- C₄H₉As₇ [P2₁/m]: r2SCAN+D3(BJ) density of states N(E) averaged over approximately E_F ± 0.4 eV 0.088 states/eV per atom